DFT results

According to revTPSS, Zn4Se5O3 (#215) (remark: doubtful: it includes the strain energy of another functional's geometry) has a mixing enthalpy with respect to Fm-3m ZnO2 and Fm-3m ZnSe2 of 132.6 meV/atom.